Simulation summary

amorphous InGaZnO4 of low density (5.53 g/cm³), In atom (bonded to 6 O; to 5 O without the defect; 3.92 Å from the defect) at interstitial H (charge -1; as H on metal; nearest metals Zn at 1.6 Å, Zn at 1.7 Å, Zn at 2.5 Å, Zn at 2.9 Å and Zn at 3.1 Å) by DFT (r2SCAN) (remark: not checked against measurements; a learned potential made the glass; usually not the lowest form at this charge; includes a lasting rearrangement of the glass; without the cell's charged background, about 0.2 eV higher per unit of positive charge; with the core hole its sign may differ) → In 1s binding energy shift in the initial-state approximation, relative to the In mean in the pristine film -0.07 eV, change in the atom's initial-state In 1s binding energy on introducing the defect 0.03 eV